a shorted metal-ferroelectric-metal structure of Pca2_1 Hf0.5Zr0.5O2(111) with Ru(0001) as top and bottom electrodes (6 cation planes thick, ordered alloy, hcp Ru strained to fit the film, abrupt single-domain model, polarization counted from cubic fluorite, with 1/2 H added for each outermost cation at its top interface, polarized toward the top interface, planes counted from the interface that the polarization points away from) was studied in r2SCAN+rVV10 (remark: not checked against measurements), where its cation–anion polar displacement along the film normal in cation plane 1 equals 0.16 angstrom, its cation–anion polar displacement along the film normal in cation plane 2 equals 0.19 angstrom, its cation–anion polar displacement along the film normal in cation plane 3 equals 0.18 angstrom, its cation–anion polar displacement along the film normal in cation plane 4 equals 0.18 angstrom, its cation–anion polar displacement along the film normal in cation plane 5 equals 0.18 angstrom and its cation–anion polar displacement along the film normal in cation plane 6 equals 0.22 angstrom.